Calculated properties

## aqueous conversion of [CrCl(OH)3(H2O)2]⁻ (octahedral, quartet) to [CrCl(OH)3(H2O)]⁻ (square pyramidal, quartet), water in the balanced reaction taken as liquid
LC-ωPBE-D3(BJ)/SMD//B3LYP-D4 with no outer waters results
remark: not checked against measurements
standard Gibbs energy change at 25 °C: 13.6 kJ/mol

## aqueous conversion of [Zn(C2H4NO2)(OH)(H2O)3] (octahedral, singlet, ligand bound by 1 amine N and 1 carboxyl O) to [Zn(C2H4NO2)(OH)(H2O)2] (trigonal bipyramidal, singlet, ligand bound by 1 amine N and 1 carboxyl O), balanced by liquid water; ligand, in any protonation state: glycinate
ωB97M-V/SMD//B3LYP-D4 with no outer waters results
remark: not checked against measurements
standard Gibbs energy change at 25 °C: -10.1 kJ/mol

## the aqueous conversion of [Zn(C4H5NO4)(H2O)3] (octahedral, singlet, ligand bound by 1 amine N and 2 carboxyl O) to [Zn(C4H5NO4)(H2O)2] (square pyramidal, singlet, ligand bound by 1 amine N and 2 carboxyl O), balanced by liquid water; ligand, in any protonation state: L-aspartate
PBE0-D3(BJ)/SMD//B3LYP-D4 with no outer waters results
remark: not checked against measurements
standard Gibbs energy change at 25 °C: 3.9 kJ/mol

## aqueous conversion of [Zr(C2H5O2)(OH)3(H2O)] (distorted octahedral, singlet, ligand bound by 1 alcohol O and 1 alcohol OH, protonated at coordinated alcohol O) to [Zr(C2H5O2)(OH)3(H2O)2] (octahedral, singlet, ligand bound by 1 alcohol O, protonated at alcohol O), balanced by liquid water; ligand, in any protonation state: ethylene glycol
LC-ωPBE-D3(BJ)/SMD//B3LYP-D4 with no outer waters results
remark: not checked against measurements
standard Gibbs energy change at 25 °C: 17.8 kJ/mol

## the aqueous conversion of [SiO(C2H5O2)(OH)2]⁻ (tetrahedral, singlet, ligand bound by 1 alcohol O, protonated at alcohol O) to [Si(C2H4O2)(OH)3]⁻ (trigonal bipyramidal, singlet, ligand bound by 2 alcohol O), balanced by liquid water; ligand, in any protonation state: ethylene glycol
ωB97M-V/SMD//B3LYP-D4 with 12 explicit outer waters and a learned potential's vibrations results
remark: not checked against measurements; unsure by about 10 kJ/mol
standard Gibbs energy change at 25 °C: 12.0 kJ/mol

## aqueous conversion of [TiO(C2H3O2)(H2O)4]⁺ (distorted pentagonal bipyramidal, singlet, ligand bound by 2 carboxyl O) to [TiO(C2H4O2)(OH)(H2O)3]⁺ (octahedral, singlet, ligand bound by 1 carboxyl O, protonated at carboxyl O), balanced by liquid water; ligand, in any protonation state: acetate
r²SCAN-D4/SMD//B3LYP-D4 with no outer waters results
remark: not checked against measurements
standard Gibbs energy change at 25 °C: 4.4 kJ/mol

## aqueous conversion of [MnF4(H2O)2]⁻ (octahedral, quintet) to [MnF4(H2O)]⁻ (square pyramidal, quintet), water in the balanced reaction taken as liquid
PBE0-D3(BJ)/SMD//B3LYP-D4 with no outer waters results
remark: not checked against measurements
standard Gibbs energy change at 25 °C: -0.5 kJ/mol

## the aqueous conversion of [CdCl2(H2O)4] (octahedral, singlet) to [CdCl2(H2O)2] (tetrahedral, singlet), balanced by liquid water
PBE0-D3(BJ)/SMD//B3LYP-D4 with no outer waters results
remark: not checked against measurements
standard Gibbs energy change at 25 °C: -15.4 kJ/mol